We ran GGA-PBE on monoclinic W3NbTa2 [Pm] and found that its average distance from Ta to its 8 nearest neighbors is 2.821 angstrom.
We ran GGA-PBEsol on monoclinic NbTaAgLiTe6 [Cm] and found that its average distance from Ta to its 8 nearest neighbors is 2.887 angstrom and its average distance from Nb to its 8 nearest neighbors is 2.895 angstrom.